Simulation summary

Within r2SCAN+rVV10, the reaction SiH2I2 → SiH2I* + I* at a full inhibitor layer of (dimethylamino)trimethylsilane (bound by SiMe3(NMe2) → SiC5H14N* + ½ H2; 2.0 per nm²) on bare W(110) (1.48 nm² cell) (remark: not checked against measurements; the inhibitors move aside, over an unknown barrier; the top may be a constrained point on the way into the layer) is found to have an apparent barrier (transition state vs. separated reactants) of 0.16 eV. The reaction O-H* + Hf(NMe2)4 → O-Hf(NMe2)3* + HNMe2 (Hf(NMe2)4 = tetrakis(dimethylamido)hafnium) at a full inhibitor layer of (dimethylamino)trimethylsilane (bound by SiMe3(NMe2) + H* → SiC3H9* + C2H7N; 3.9 per nm²) on amorphous Ta2O5 surface with an OH density of 4.7 nm⁻² (1.27 nm² supercell) was studied in HSE06-D3(BJ)//r2SCAN+rVV10 (remark: not checked against measurements; from a constrained structure, not a true saddle; one patch of a glass that a learned potential made; the slab has a lower form), where its apparent barrier (transition state vs. separated reactants) equals 4.72 eV and its reaction barrier from the adsorbed state equals 5.49 eV. The reaction Mo(CO)6 → Mo(CO)5* + CO at a full inhibitor layer of acetic acid (bound by AcOH + OH* → C2H3O2* + H2O; 3.4 per nm²) on amorphous SiO2 surface with an OH density of 4.1 nm⁻² (1.45 nm² supercell) was studied in r2SCAN+rVV10 (remark: not checked against measurements; one patch of a glass that a learned potential made; the slab has a lower form), where its apparent barrier (transition state vs. separated reactants) equals 0.75 eV, its reaction barrier from the adsorbed state equals 1.45 eV, its ΔETS = ETS(with inhibitor) − ETS(without inhibitor), best site on each surface equals 0.38 eV, its reaction energy before product desorption, relative to the separated reactants equals 0.39 eV and its reaction energy from the separated reactants to the separated products equals 0.63 eV. The reaction Hf(NEtMe)4 → C12H31HfN4* + H* (by C-H scission; Hf(NEtMe)4 = tetrakis(ethylmethylamido)hafnium) at a full inhibitor layer of 3-hexyne (bound by hexyne → C6H9* + ½ H2; 2.7 per nm²) on clean Cu(111) (1.48 nm² supercell) was studied in optB88-vdW//r2SCAN+rVV10 (remark: not checked against measurements; an unconfirmed saddle; the inhibitors move aside, over an unknown barrier), where its apparent barrier (transition state vs. separated reactants) equals 0.61 eV, its reaction barrier from the adsorbed state equals 1.64 eV and its ΔETS = ETS(with inhibitor) − ETS(without inhibitor), best site on each surface equals 1.53 eV.